Computed values

| Formula | System | Theory | Remark | Result |
|---|---|---|---|---|
| W native oxide, modeled as a-WO3 with 4.1 OH/nm² | reaction O-H* + HfCl4 → O-HfCl3* + HCl at a full inhibitor layer of butylphosphonic acid (bound by BuPO3H2 + OH* → PC4H10O3* + H2O; 1.4 per nm²), less one molecule per cell,, 1.46 nm² cell | r2SCAN+rVV10 | one patch of a glass that a learned potential made | Bader charge of the reacting H atom at the transition state 0.48 e; Bader charge of the reacting Hf atom at the transition state 2.54 e; Bader charge of the reacting Cl atom at the transition state -0.49 e |
| monoclinic ZrO2(-111), hydroxylated (4.5 bridging OH per nm²) | reaction O-H* + Zr(NMe2)4 → O-Zr(NMe2)3* + HNMe2 (Zr(NMe2)4 = tetrakis(dimethylamido)zirconium) at a full inhibitor layer of butanethiol (bound by BuSH + OH* → C4H9S* + H2O; 3.0 per nm²), less one molecule per cell,, 1.33 nm² cell | r2SCAN+rVV10 | an unconfirmed saddle; other bonds change too | Bader charge of the reacting H atom at the transition state 0.57 e; Bader charge of the reacting Zr atom at the transition state 2.47 e; Bader charge of the reacting N atom at the transition state -1.22 e |